Simulation summary

gaseous HfCp2F2, name: bis(cyclopentadienyl)difluorohafnium | r2SCAN-D4//ωB97X-D3(BJ) (remark: not checked against measurements) | IP_vert 8.30 eV | adiabatic ionization energy (AIE) 8.03 eV
gaseous GaHF2, name: difluorohydridogallium | CCSD(T)//ωB97X-D3(BJ) | IP_vert 13.54 eV
gaseous CoH2, name: cobalt dihydride | PBE0-D3(BJ)//ωB97X-D3(BJ) (remark: not checked against measurements; lacks the spin-orbit correction) | IP_vert 9.89 eV
gaseous SnMe2(NH2)2, name: diamidodimethyltin | PBE0-D3(BJ)//ωB97X-D3(BJ) (remark: not checked against measurements) | IP_vert 8.38 eV | adiabatic ionization energy (AIE) 7.82 eV
gaseous Si(OH)2(OMe), name: dihydroxo(methoxo)silicon | r2SCAN-D4//ωB97X-D3(BJ) (remark: not checked against measurements) | IP_vert 7.98 eV | adiabatic ionization energy (AIE) 6.61 eV | electron affinity (vertical) 0.42 eV | adiabatic electron affinity Eea 1.16 eV | vertical detachment energy of the anion 1.96 eV
gaseous PH2(NH2), name: aminophosphine | CCSD(T)//ωB97X-D3(BJ) (remark: not checked against measurements) | IP_vert 9.89 eV | adiabatic ionization energy (AIE) 8.56 eV
gaseous SiPh, name: phenylsilicon | CCSD(T)//ωB97X-D3(BJ) (remark: not checked against measurements) | IP_vert 6.76 eV | adiabatic ionization energy (AIE) 6.60 eV | electron affinity (vertical) 1.14 eV | adiabatic electron affinity Eea 1.24 eV | vertical detachment energy of the anion 1.21 eV
gaseous Ni(CO)(CNMe), name: carbonyl(methyl isocyanide)nickel | ωB97M-V//ωB97X-D3(BJ) (remark: not checked against measurements; unsure, as CCSD(T) disagrees; the double hybrid and the other functionals disagree) | IP_vert 6.35 eV | adiabatic ionization energy (AIE) 6.12 eV
gaseous CHCl, name: chloromethylene | ωB97M-V//ωB97X-D3(BJ) (remark: a ground state's spin is unsure) | IP_vert 9.78 eV | adiabatic ionization energy (AIE) 9.14 eV | adiabatic electron affinity Eea 1.17 eV
gaseous MoO, name: molybdenum monoxide | ωB97M-V//ωB97X-D3(BJ) (remark: not checked against measurements) | IP_vert 7.65 eV | electron affinity (vertical) 1.17 eV
gaseous Mo(CO)4(NMe3), name: tetracarbonyl(trimethylamine)molybdenum | ωB97M-V//ωB97X-D3(BJ) (remark: not checked against measurements) | IP_vert 7.24 eV | electron affinity (vertical) 0.69 eV | adiabatic electron affinity Eea 0.97 eV | vertical detachment energy of the anion 1.32 eV
gaseous Pt(O2CH), name: (formato)platinum | PBE0-D3(BJ)//ωB97X-D3(BJ) (remark: not checked against measurements; lacks the spin-orbit correction) | IP_vert 9.19 eV
gaseous PhCOOH, name: benzoic acid | ωB97M-V//ωB97X-D3(BJ) | IP_vert 9.55 eV | adiabatic ionization energy (AIE) 9.29 eV | adiabatic electron affinity Eea 0.14 eV
gaseous IrBr(CO)3, name: bromotricarbonyliridium | ωB97M-V//ωB97X-D3(BJ) (remark: not checked against measurements) | IP_vert 8.99 eV | adiabatic ionization energy (AIE) 8.81 eV | electron affinity (vertical) 1.33 eV | adiabatic electron affinity Eea 1.58 eV | vertical detachment energy of the anion 2.03 eV
gaseous EtOH, name: ethanol | B2GP-PLYP-D3(BJ)//ωB97X-D3(BJ) | IP_vert 10.77 eV | adiabatic ionization energy (AIE) 10.20 eV
gaseous InH2, name: indium dihydride | ωB97M-V//ωB97X-D3(BJ) (remark: not checked against measurements) | IP_vert 7.60 eV | adiabatic ionization energy (AIE) 6.66 eV | electron affinity (vertical) 0.92 eV | adiabatic electron affinity Eea 1.36 eV | vertical detachment energy of the anion 1.68 eV
gaseous CF3O, name: trifluoromethoxy radical | CCSD(T)//ωB97X-D3(BJ) (remark: not checked against measurements) | IP_vert 13.88 eV | electron affinity (vertical) 3.57 eV | vertical detachment energy of the anion 5.56 eV
gaseous GeMe3(tBu), name: (tert-butyl)trimethylgermane | r2SCAN-D4//ωB97X-D3(BJ) (remark: not checked against measurements) | IP_vert 8.62 eV | adiabatic ionization energy (AIE) 7.70 eV
gaseous Fe(CO)3(SMe2), name: tricarbonyl(dimethyl sulfide)iron | ωB97M-V//ωB97X-D3(BJ) (remark: not checked against measurements; a ground state's spin is unsure) | IP_vert 6.86 eV | adiabatic ionization energy (AIE) 6.30 eV | adiabatic electron affinity Eea 1.01 eV
gaseous VO(NH2), name: amidooxovanadium | ωB97M-V//ωB97X-D3(BJ) (remark: not checked against measurements; spin-contaminated) | IP_vert 8.06 eV
gaseous InMe2(NCO), name: (isocyanato)dimethylindium | CCSD(T)//ωB97X-D3(BJ) (remark: not checked against measurements) | IP_vert 9.75 eV | adiabatic ionization energy (AIE) 9.05 eV | adiabatic electron affinity Eea 1.02 eV | vertical detachment energy of the anion 1.93 eV
gaseous BClBr2, name: dibromochloroborane | CCSD(T)//ωB97X-D3(BJ) | IP_vert 10.83 eV | adiabatic ionization energy (AIE) 10.53 eV
gaseous SiH2(NiPr2), name: (diisopropylamido)dihydridosilicon | CCSD(T)//ωB97X-D3(BJ) (remark: not checked against measurements) | IP_vert 6.64 eV | adiabatic ionization energy (AIE) 5.96 eV | electron affinity (vertical) 0.35 eV | adiabatic electron affinity Eea 1.13 eV | vertical detachment energy of the anion 1.88 eV
gaseous SnHI2, name: hydridodiiodotin | PBE0-D3(BJ)//ωB97X-D3(BJ) (remark: not checked against measurements) | IP_vert 8.21 eV | adiabatic ionization energy (AIE) 7.61 eV | adiabatic electron affinity Eea 3.25 eV